{"compound": "MgZnIn2N2S2", "space_group": "Pca21", "system": "carriers: electrons", "method": "HSE", "smallest HSE06 direct gap between the first and second conduction bands near the band edge (up to 5 eV) [eV]": 1.94}
{"compound": "Al2 Hg5 Te8", "space_group": "#119", "method": "HSE", "smallest HSE06 direct gap between the first and second conduction bands near the band edge (up to 5 eV) [eV]": 0.45}
{"compound": "Al2 Mg3 Sn1 Te8", "space_group": "#81", "system": "carriers: electrons", "method": "HSE", "smallest HSE06 direct gap between the first and second conduction bands near the band edge (up to 5 eV) [eV]": 1.14}
{"compound": "CdIn3GeN5", "space_group": "P21", "method": "HSE", "smallest HSE06 direct gap between the first and second conduction bands near the band edge (up to 5 eV) [eV]": 1.67}
{"compound": "Ga7 Hg4 In1 O16", "space_group": "#12", "method": "HSE", "smallest HSE06 direct gap between the first and second conduction bands near the band edge (up to 5 eV) [eV]": 2.33}